Simulation summary

We ran r2SCAN on Ga substituting for Al in Y2Cu3Zn4Al (P-4m2) (1 in 4) and found that its density of states within about 0.4 eV of the Fermi energy is 0.506 states/eV per atom.
We ran BEEF-vdW on a neutral Co-site vacancy (next to 6 Ga and 3 Hf) in Hf<sub>3</sub>Co<sub>2</sub>Ga<sub>4</sub> intermetallic (P3) (27-atom cell) and found that its density of states within about 0.4 eV of the Fermi energy is 0.492 states/eV per atom.
When Ca<sub>2</sub>PdIn intermetallic (P4/mmm) is calculated with mBEEF, the density of states within about 0.4 eV of the Fermi energy is 0.508 states/eV per atom.
When CsAgCl<sub>3</sub> (cesium silver chloride) (I4/mmm) is calculated with vdW-DF2, the density of states within about 0.4 eV of the Fermi energy is 0.280 states/eV per atom.
When Zr<sub>6</sub>CuBi<sub>2</sub> intermetallic (P-62m) is calculated with r2SCAN, the density of states within about 0.4 eV of the Fermi energy is 0.746 states/eV per atom.
We ran HSEsol on a neutral Al-on-Ca antisite in Ca2PdAl3 (R-3m) (24-atom cell) and found that its density of states within about 0.4 eV of the Fermi energy is 0.382 states/eV per atom.
We ran HSE06 on Ti5Ta3C4 (Cm) and found that its density of states within about 0.4 eV of the Fermi energy is 0.415 states/eV per atom.
When a neutral Zn vacancy (11-fold site) in Ir2AuZn4 (Cmmm) (28-atom cell) is calculated with r2SCAN+D3(BJ)-ATM+SOC, the density of states within about 0.4 eV of the Fermi energy is 0.377 states/eV per atom.
When neutral Ni on the Sc site (next to 12 Ni and 4 Sc) in Sc<sub>3</sub>Ni<sub>8</sub>In intermetallic (R3m) (36-atom cell) is calculated with r2SCAN+rVV10 (remark: doubtful: the average over energy may be far from the value at the Fermi level itself, and can even change the other way), the density of states within about 0.4 eV of the Fermi energy is 0.811 states/eV per atom.
When a Te-for-Sb substitution in Ga<sub>4</sub>NP<sub>2</sub>Sb (Pmm2) (1 in 4) is calculated with SOGGA11, the density of states within about 0.4 eV of the Fermi energy is 0.171 states/eV per atom.
We ran HSE06 on a substitutional Nb dopant in face-centered cubic Pt (3.7% Nb) and found that its density of states within about 0.4 eV of the Fermi energy is 1.039 states/eV per atom.
We ran PBEsol on HfTaCr intermetallic (Imma) and found that its density of states within about 0.4 eV of the Fermi energy is 0.992 states/eV per atom.
When V<sub>6</sub>IrRh intermetallic (Pm-3) is calculated with LAK, the density of states within about 0.4 eV of the Fermi energy is 0.724 states/eV per atom.
We ran HISS on the neutral Nb self-interstitial in PdNb<sub>2</sub>Se<sub>6</sub> (palladium niobium selenide) (C2/m) (27-atom cell) and found that its density of states within about 0.4 eV of the Fermi energy is 0.205 states/eV per atom.
We ran OFR2 on neutral Al on the Ga site in Co<sub>3</sub>GaAl<sub>3</sub> intermetallic (R-3m) (28-atom cell) and found that its density of states within about 0.4 eV of the Fermi energy is 0.467 states/eV per atom, its spin polarization around the Fermi energy is 20.67 %, its net magnetic moment of the simulation cell (spin only) is 3.259 μB and its maximum atom-resolved spin moment is 0.302 μB.
We ran BEEF-vdW on Ca<sub>2</sub>TiPt<sub>3</sub>Si<sub>4</sub> (calcium titanium platinum silicide) (C222) and found that its density of states within about 0.4 eV of the Fermi energy is 0.486 states/eV per atom.